DFT-PBEsol gives In3NAsSb (space group P3m1) (+0.5% uniaxial strain along [1-100]) (remark: doubtful) a Drude plasma energy (mean over directions) of 2.093 eV.
DFT (LDA) predicts that Ca5As5P3 (space group Cm, monoclinic) has a hole mass (harmonic mean over directions) of 0.477 m_e and an energy of mixing from Ca5P8 and Ca5As8 in the C2/m structure of -23.56 meV/atom.
DFT-PBEsol predicts that Ga2Al3Bi5 (space group I-4m2) has a formation energy of 0.09 eV per atom.
PET-OMat-S (machine-learned potential) gives MgCd4Se2Te3 (space group R3m) a volume of 33.3 Å³ per atom.
PET-OMat-S+D3(BJ) (machine-learned potential) predicts that Al2PSb (space group Pmc2_1, orthorhombic) has a mean lattice thermal conductivity at 300 K of 24.41 W/(m K) and a mean lattice thermal conductivity at 300 K with a single isotope of each element of 24.73 W/(m K).
DFT-PBEsol gives GaAlP2 (space group Pmm2, orthorhombic) a formation energy of -0.49 eV per atom.
rVV10 gives SBr (space group Aea2, orthorhombic) (P = 6 GPa) a calculated band gap of 1.06 eV.
r2SCAN+D3(BJ) gives SnTi2S2Se4 (space group C2, monoclinic) a mean distance from the Ti site to its 6 nearest neighbours of 2.528 Å.
hybrid DFT (HSE06) gives RbKSeS (space group P3m1, trigonal) (constrained to the CsKSeS lattice) a calculated smallest direct gap of 2.219 eV.
HSE06+D3(BJ) predicts that Zr2SnS2Se4 (space group P3m1, trigonal) (+1.2% strain applied along the [11-20] axis) has a volume of 23.3 Å³ per atom.
DFT-PBEsol predicts that LiScAuIn (space group F-43m, cubic) (remark: doubtful) has a mean electronic relative permittivity of 21.19 and a long-wavelength refractive index (mean over directions) of 4.604.
DFT-PBEsol gives Rb2CsNbO4 (space group I-42m) a static dielectric constant of 7.8.
hybrid DFT (HSE06) predicts that LiGaSTe (space group I2_12_12_1, orthorhombic) has a calculated smallest direct gap of 2.995 eV and a hole mass (harmonic mean over directions) of 0.430 m_e.
WC gives Cd2TlPN4 (space group Pmn2_1, orthorhombic) a calculated band gap of 0.00 eV.
MS1 gives ZrTiV10 (space group C2/m, monoclinic) a density of states within about 0.4 eV of the Fermi level of 1.611 states/eV per atom.
DFT-PBEsol gives antifluorite sodium selenide (space group Fm-3m, cubic) a highest zone-centre vibration of the computed cell of 226.7 cm⁻¹.